First-principles data

Task: estimate the r2SCAN+rVV10 result for cubic LuRh2 (110) on a cubic La2Hf2O7 (110) substrate.
Answer: shortest distance across 2.10 Å and interface dipole 1.20 eV

Task: estimate the r2SCAN+rVV10 result for cubic PaAs (100) on a tetragonal BaO2 (001) substrate.
Answer: shortest distance across 1.85 Å and interface dipole -1.05 eV

Q: What does r2SCAN+rVV10 give for Pd (111) deposited on HfGeO4 (112) (scheelite type) (remark: this method failed a lab check: a work of adhesion's change between two substrates)?
A: The work of separation is 1.56 J/m², the work of adhesion (at most twice the metal's surface energy) is 1.56 J/m² and the contact angle is 100 degrees.

Task: estimate the HSE06+SOC result for In0.8125Al0.1875As0.6875P0.3125/InP on InP(001).
Answer: electron barrier from the first layer into the second 0.068 eV, hole barrier from the first layer into the second 0.275 eV, calculated first layer's gap 1.041 eV and calculated second layer's gap 1.384 eV

Q: What does r2SCAN+rVV10 with HSE06 band edges give for the cubic Cu3NbS4 (110)/tetragonal Si3Ge (112) [diamond structure (110)] heterojunction?
A: The valence offset (film less substrate) is -1.37 eV and the conduction offset (film less substrate) is 0.39 eV.

Q: What does r2SCAN+rVV10 with HSE06 band edges give for the orthorhombic Mg2SiO4 (100)/hexagonal MoTe2 (0001) heterojunction?
A: The valence offset (film less substrate) is -1.50 eV and the conduction offset (film less substrate) is 4.08 eV.

Q: What does r2SCAN+rVV10 give for Pm-3m HfRu(111) on P63/mmc BaAgP(0001)?
A: The shortest distance across is 2.44 Å and the interface dipole is 2.79 eV.

Task: estimate the r2SCAN+rVV10 with HSE06 band edges result for Tl (0001) deposited on BaF2 (110) (fluorite type).
Answer: electron barrier 3.32 eV

Q: What does r2SCAN+rVV10 give for hexagonal Ti2AlC (0001) on a tetragonal YB4 (100) substrate?
A: The work of separation is 3.14 J/m², the shortest distance across is 2.31 Å and the contact potential is 1.05 eV.

Task: estimate the r2SCAN+rVV10 result for tetragonal TiAlN2 (001) [rock salt (100)] on a tetragonal ThOTe (001) substrate (remark: this method failed a lab check: work of separation).
Answer: work of separation 1.06 J/m²

Q: What does r2SCAN+rVV10 give for cubic TiW (110) [bcc (110)] on a rhombohedral KErTe2 (10-14) substrate (remark: this method failed a lab check: work of separation)?
A: The work of separation is 1.50 J/m².

Q: What does r2SCAN+rVV10 give for Sb (0001) deposited on ZrO2 (100) (polar orthorhombic hafnia structure)?
A: The spacing is 2.44 Å.